sphalerite-type AlN with Ga and Gd occupying 8.33% and 8.33% of the cation sublattice, respectively (stress-free, one quasi-random Al40Ga4Gd4N48 cell) was studied in r²SCAN+rVV10, where its mean atomic charge of Al from Bader analysis equals 2.49 e, its mean atomic charge of Gd from Bader analysis equals 1.84 e, its mean atomic charge of Ga from Bader analysis equals 1.60 e and its mean atomic charge of N from Bader analysis equals -2.36 e. sphalerite-type Al0.75Sc0.25N with Zn and Zr occupying 2.08% and 2.08% of the cation sublattice, respectively (stress-free, one quasi-random Al34Sc12ZrZnN48 cell) was studied in r²SCAN+rVV10, where its mean atomic charge of Al from Bader analysis equals 2.48 e, its mean atomic charge of Sc from Bader analysis equals 1.87 e, its mean atomic charge of Zn from Bader analysis equals 1.04 e, its mean atomic charge of Zr from Bader analysis equals 2.27 e and its mean atomic charge of N from Bader analysis equals -2.29 e.